tetragonal Ag2HgGeSe4 (I-42m, no. 121) by BLYP+D3(BJ) → E_f -0.1 eV/atom
monoclinic Cd3Zn3Se2Te4 (Cm, no. 8) by LDA (remark: doubtful: it includes the strain energy of another functional's geometry) → E_f -0.4 eV/atom
LiSr2LaSe4 (P2/m) by LDA → E_f -1.9 eV/atom
trigonal ScPd2AgGa2 (P-3m1, no. 164) by LDA (remark: doubtful: it includes the strain energy of another functional's geometry) → E_f -0.6 eV/atom
monoclinic MgZnSi2Sb2P2 (C2, no. 5) by rVV10 (remark: doubtful: it includes the strain energy of another functional's geometry) → E_f -0.1 eV/atom
tetragonal K2ScF5 (P4/mmm, no. 123) by PBEsol → E_f -3.4 eV/atom
SrCo2Ge2 (I4/mmm) by LDA (remark: doubtful: it includes the strain energy of another functional's geometry) → E_f -0.5 eV/atom
VRuPtAu (Pmmm) by PBEsol → E_f -0.1 eV/atom